First-principles data

B3LYP-D4/C-PCM with no outer waters gives aqueous [Fe(NH2OH)2(H2O)4]²⁺ (octahedral, quintet, ligand bound by 2 O on N, protonated at amine N ×2; ligand, in any protonation state: hydroxylamine) a shortest bond length from Fe to the ligand's O on N of 2.041 Å, a longest bond length from Fe to the ligand's O on N of 2.101 Å, a r$_{min}$(Fe–O$_{water}$) of 2.175 Å and a maximum Fe–O distance to coordinated water of 2.274 Å.